{"formula": "Si(CH3)2(N(CH3)2) adsorbed on Mo(110)", "xc": "r2SCAN+rVV10//rev-vdW-DF2", "remark": "the same calculation in rev-vdW-DF2 missed its lab check", "formation energy relative to CH4(g), NH3(g), SiH4(g) and H2(g) [eV]": -0.04}
{"formula": "adsorbed Ru cluster of size n = 6 on an isolated MoS2 monolayer with a 1/16 fraction of S vacancies in its top S plane", "case": "putative global minimum, unreacted with the surface", "xc": "GGA-PBEsol", "remark": "the same calculation in r2SCAN+rVV10 missed its lab check", "E_f/atom, referenced to the bulk metal [eV]": 2.17, "per-atom atomization energy of the supported cluster, to free atoms and the bare surface [eV]": 5.60}
{"formula": "gaseous MoBr(CO)3", "case": "name: bromotricarbonylmolybdenum", "xc": "ωB97M-V//ωB97X-D3(BJ)", "Mo 4d character of the excess-electron orbital in the relaxed anion [%]": 64, "O 2p character of the excess-electron orbital in the relaxed anion [%]": 20, "C 2p character of the excess-electron orbital in the relaxed anion [%]": 12, "excess-electron orbital RMS radius (optimised anion) [Å]": 1.8}
{"formula": "reaction CH3OH(a) → CH3O(a) + H(a) on PtSi(011), Si termination, b < a < c axis convention", "xc": "RPBE//rev-vdW-DF2", "activation energy from the adsorbed reactant [eV]": 0.37, "transition-state energy relative to the gas-phase reactant [eV]": 0.12}